Zr5WC3 (space group P3m1, No. 156) by MACE-MPA-0 (machine-learned potential) => elastic constant C44 30.83 GPa, Poisson's ratio (Hill average) 0.313, longitudinal speed of sound in a polycrystal 4.926 km/s, transverse speed of sound in a polycrystal 2.569 km/s, elastic Debye temperature 338.3 K
Zr3Pd2Zn (space group P4mm, No. 99) by MACE-MPA-0 (machine-learned potential) => elastic constant C44 52.14 GPa, Poisson's ratio (Hill average) 0.364, longitudinal speed of sound in a polycrystal 4.621 km/s, transverse speed of sound in a polycrystal 2.136 km/s, elastic Debye temperature 269.3 K
LiGeP2 (space group I-42d, No. 122) by MACE-MPA-0 (machine-learned potential) (remark: doubtful: the cell is unstable against strain in DFT) => elastic constant C44 23.43 GPa, Poisson's ratio (Hill average) 0.358, longitudinal speed of sound in a polycrystal 4.995 km/s, transverse speed of sound in a polycrystal 2.352 km/s, elastic Debye temperature 284.1 K
In5Ga2Sb3As4 (space group R3m, No. 160) by PET-OMAD-S (machine-learned potential) => elastic constant C44 20.83 GPa, Poisson's ratio (Hill average) 0.296, Vickers hardness (empirical estimate) 3.498 GPa, longitudinal speed of sound in a polycrystal 3.785 km/s, transverse speed of sound in a polycrystal 2.036 km/s, elastic Debye temperature 219.6 K
RhPdZnGa (space group P4mm, No. 99) by PET-OMat-S (machine-learned potential) => elastic constant C44 71.65 GPa, Poisson's ratio (Hill average) 0.349
Sc2HfAg (space group P4/mmm, No. 123) by DFT (PBEsol) => elastic constant C44 58.80 GPa, Drude plasma energy (mean over directions) 3.990 eV, Drude plasma energy (in the basal plane) 4.259 eV, Drude plasma energy (along c) 3.388 eV, resistivity times mean free path, ρλ (mean over directions) 11.73 10⁻¹⁶ Ω m², resistivity times mean free path, ρλ (in the basal plane) 10.24 10⁻¹⁶ Ω m²
Mg3HgSe2Te2 (space group P3m1, No. 156) by PET-OMat-S (machine-learned potential) => elastic constant C44 11.47 GPa, Poisson's ratio (Hill average) 0.343, longitudinal speed of sound in a polycrystal 3.485 km/s, transverse speed of sound in a polycrystal 1.704 km/s, elastic Debye temperature 180.9 K
Y2NiIn (space group P4/mmm, No. 123) by MACE-MPA-0 (machine-learned potential) => elastic constant C44 35.26 GPa, Poisson's ratio (Hill average) 0.293, longitudinal speed of sound in a polycrystal 4.072 km/s, transverse speed of sound in a polycrystal 2.202 km/s, elastic Debye temperature 257.0 K
V2CuC (space group R-3m, No. 166) by PET-OMat-S (machine-learned potential) => elastic constant C44 80.41 GPa, Poisson's ratio (Hill average) 0.265, longitudinal speed of sound in a polycrystal 6.582 km/s, transverse speed of sound in a polycrystal 3.720 km/s, elastic Debye temperature 544.7 K
Hf2SnPtSe8 (space group P3m1) by rVV10 => elastic constant C44 10.65 GPa, Poisson's ratio (Hill average) 0.265
NbPdGa (space group I4mm, No. 107) by SevenNet-l3i5 (machine-learned potential) => elastic constant C44 54.24 GPa, Poisson's ratio (Hill average) 0.427, longitudinal speed of sound in a polycrystal 4.266 km/s, transverse speed of sound in a polycrystal 1.524 km/s, elastic Debye temperature 204.7 K
Sr2AuAl7 (space group P-4m2, No. 115) by MACE-MPA-0 (machine-learned potential) => elastic constant C44 8.55 GPa, Poisson's ratio (Hill average) 0.363, longitudinal speed of sound in a polycrystal 4.373 km/s, transverse speed of sound in a polycrystal 2.029 km/s, elastic Debye temperature 243.7 K
CaLaYZn (space group I4/mmm, No. 139) by PET-OMat-S (machine-learned potential) => elastic constant C44 20.36 GPa, Poisson's ratio (Hill average) 0.263, longitudinal speed of sound in a polycrystal 3.427 km/s, transverse speed of sound in a polycrystal 1.944 km/s, elastic Debye temperature 202.7 K
CrTiWN3 (space group P3m1, No. 156) by PET-OMat-S (machine-learned potential) => elastic constant C44 70.18 GPa, Poisson's ratio (Hill average) 0.265, longitudinal speed of sound in a polycrystal 6.604 km/s, transverse speed of sound in a polycrystal 3.734 km/s, elastic Debye temperature 583.2 K
Cd2Hg2Se3Te (space group P3m1, No. 156) by Stillinger-Weber (force field) => elastic constant C44 19.52 GPa, Poisson's ratio (Hill average) 0.310, longitudinal speed of sound in a polycrystal 3.319 km/s, transverse speed of sound in a polycrystal 1.741 km/s, elastic Debye temperature 187.9 K
Li3Cu (space group Fm-3m, No. 225) by DFT (PBEsol) => elastic constant C44 21.57 GPa, Drude plasma energy (mean over directions) 6.260 eV, resistivity times mean free path, ρλ (mean over directions) 10.01 10⁻¹⁶ Ω m², Poisson's ratio (Hill average) 0.368
Zr3In2Zn (space group P4/mmm, No. 123) by PET-OMat-S (machine-learned potential) => elastic constant C44 67.71 GPa, Poisson's ratio (Hill average) 0.333, longitudinal speed of sound in a polycrystal 4.309 km/s, transverse speed of sound in a polycrystal 2.157 km/s, elastic Debye temperature 261.1 K
Y3Pt2Ga (space group P4/mmm, No. 123) by PET-OMat-S (machine-learned potential) => elastic constant C44 38.99 GPa, Poisson's ratio (Hill average) 0.332, longitudinal speed of sound in a polycrystal 3.805 km/s, transverse speed of sound in a polycrystal 1.908 km/s, elastic Debye temperature 227.5 K
ZrSeH2 (space group R3m, No. 160) by DFT (PBEsol) => elastic constant C44 49.85 GPa, Poisson's ratio (Hill average) 0.234, longitudinal speed of sound in a polycrystal 5.836 km/s, transverse speed of sound in a polycrystal 3.440 km/s, elastic Debye temperature 496.7 K
LaCl2I (space group R-3m, No. 166) by PET-OMAD-S+D3(BJ) (machine-learned potential) => elastic constant C44 19.26 GPa, Poisson's ratio (Hill average) 0.335
SnSi8C (space group R3m, No. 160) by PET-OMat-S (machine-learned potential) => elastic constant C44 37.47 GPa, Poisson's ratio (Hill average) 0.281, Vickers hardness (empirical estimate) 6.256 GPa, longitudinal speed of sound in a polycrystal 6.721 km/s, transverse speed of sound in a polycrystal 3.710 km/s, elastic Debye temperature 456.5 K
CsKOsO4 (space group I-4, No. 82) by MACE-MPA-0 (machine-learned potential) => elastic constant C44 1.28 GPa, Poisson's ratio (Hill average) 0.415, longitudinal speed of sound in a polycrystal 2.454 km/s, transverse speed of sound in a polycrystal 0.938 km/s, elastic Debye temperature 105.8 K
La4PdAg3 (space group P4/mmm, No. 123) by MACE-MPA-0 (machine-learned potential) => elastic constant C44 15.37 GPa, Poisson's ratio (Hill average) 0.361, longitudinal speed of sound in a polycrystal 3.070 km/s, transverse speed of sound in a polycrystal 1.430 km/s, elastic Debye temperature 159.2 K
HfAsBi (space group P4/nmm, No. 129) by PET-MAD-S 1.6 (machine-learned potential) => elastic constant C44 0.32 GPa, Poisson's ratio (Hill average) 0.425
SrRhZn (space group P-6m2, No. 187) by PET-OMat-S (machine-learned potential) => elastic constant C44 22.14 GPa, Poisson's ratio (Hill average) 0.346, longitudinal speed of sound in a polycrystal 3.740 km/s, transverse speed of sound in a polycrystal 1.813 km/s, elastic Debye temperature 211.0 K
KLiCdTe2 (space group I-4m2) by PET-OMAD-S (machine-learned potential) => elastic constant C44 3.20 GPa, Poisson's ratio (Hill average) 0.327, longitudinal speed of sound in a polycrystal 2.558 km/s, transverse speed of sound in a polycrystal 1.298 km/s, elastic Debye temperature 139.3 K
KYSSe (space group R3m, No. 160) by MACE-MPA-0 (machine-learned potential) => elastic constant C44 20.98 GPa, Poisson's ratio (Hill average) 0.232, longitudinal speed of sound in a polycrystal 4.386 km/s, transverse speed of sound in a polycrystal 2.593 km/s, elastic Debye temperature 281.8 K
K2PdH2 (space group I4/mmm) by PET-OMat-S (machine-learned potential) => elastic constant C44 8.04 GPa, Poisson's ratio (Hill average) 0.246, longitudinal speed of sound in a polycrystal 3.315 km/s, transverse speed of sound in a polycrystal 1.924 km/s, elastic Debye temperature 229.2 K
Pd5AuIn2 (space group I4/mmm) by DFT (PBEsol) => elastic constant C44 81.05 GPa, Poisson's ratio (Hill average) 0.357, longitudinal speed of sound in a polycrystal 4.395 km/s, transverse speed of sound in a polycrystal 2.070 km/s, elastic Debye temperature 275.4 K
Cd5S2Se2Te (space group R3m, No. 160) by PET-MAD-S 1.6 (machine-learned potential) => elastic constant C44 31.13 GPa, Poisson's ratio (Hill average) 0.314, longitudinal speed of sound in a polycrystal 3.962 km/s, transverse speed of sound in a polycrystal 2.065 km/s, elastic Debye temperature 242.8 K
SrZn2AlGe (space group I4mm) by PET-OMAD-S (machine-learned potential) => elastic constant C44 43.10 GPa, Poisson's ratio (Hill average) 0.229, longitudinal speed of sound in a polycrystal 4.534 km/s, transverse speed of sound in a polycrystal 2.689 km/s, elastic Debye temperature 327.4 K
Pd3Cu (space group P6_3/mmc, No. 194) by EAM (force field) => elastic constant C44 35.15 GPa, Poisson's ratio (Hill average) 0.375, longitudinal speed of sound in a polycrystal 4.611 km/s, transverse speed of sound in a polycrystal 2.063 km/s, elastic Debye temperature 286.2 K